Calculated properties

LAK on r2SCAN geometries predicts that an O atom (bonded to 1 In, 1 Ga and 1 Zn; 3.67 Å from the defect) at interstitial H (charge -1; as H on metal; nearest metals Zn at 1.7 Å, In at 1.9 Å, Zn at 2.9 Å, In at 2.9 Å and In at 3.4 Å) in low-density a-InGaZnO$_{4}$ (ρ = 5.53 g/cm³) (remark: such values missed their lab check; a learned potential made the glass; usually not the lowest form at this charge) has a ¹⁷O quadrupolar coupling constant C_Q of 3.69 MHz.